[PBEsol on r2SCAN geometries] substitutional Au on the Ta site in amorphous Ta2N, mean over sites (remark: not checked against measurements; a learned potential made the glass; only 2 sites gave a value; sites were chosen for an easy hop of the host's atom): migration energy for exchange with a neighbouring Ta vacancy = 0.25 eV
[r²SCAN] substitutional Sn on the Ta site in amorphous TaN, mean over sites (remark: not checked against measurements; a learned potential made the glass; some hops don't start from their lowest state; only 2 sites gave a value; sites were chosen for an easy hop of the host's atom): migration energy for exchange with a neighbouring Ta vacancy = 1.46 eV
[r²SCAN] substitutional Sb on the Ta site in amorphous TaN, mean over sites (remark: not checked against measurements; a learned potential made the glass; some hops don't start from their lowest state; only 2 sites gave a value; sites were chosen for an easy hop of the host's atom): migration energy for exchange with a neighbouring Ta vacancy = 0.33 eV
[r²SCAN] substitutional Na on the Ta site in amorphous Ru50Ta50, mean over sites (remark: not checked against measurements; a learned potential made the glass; only 1 site gave a value; sites were chosen for an easy hop of the host's atom): migration energy for exchange with a neighbouring Ta vacancy = 0.23 eV
[PBEsol on r2SCAN geometries] substitutional Cu on the Ta site in amorphous Ta50C25N25, mean over sites (remark: not checked against measurements; a learned potential made the glass; only 2 sites gave a value; sites were chosen for an easy hop of the host's atom): migration energy for exchange with a neighbouring Ta vacancy = 0.40 eV